According to optB88-vdW, Hf4CN [I41md, #109] has a calculated E_g of 0.00 eV.
According to r2SCAN, the (010) surface of AuAsTe4 [C2/m] (8.4 Å film) has a calculated E_g of 0.00 eV.
At the HSE06@PBE level, AlGaPSb [Cm, #8] shows a calculated E_g of 0.95 eV.
According to HISS, a GaInF6(11-20) slab [R-3, #148] (7.8 Å thick film) has a calculated E_g of 6.92 eV.
At the r2SCAN level, a CdPb4S5(001) slab [I4/m, #87] (8.8 Å thick film) shows a calculated E_g of 1.54 eV.
According to HSE06, InPtSr [Pnma, #62] has a calculated E_g of 0.00 eV.
At the rSCAN level, Ga4ZnMnO8 [F-43m, #216] shows a calculated E_g of 1.20 eV.
According to SOGGA, Pd6SeS [Amm2] has a calculated E_g of 0.00 eV.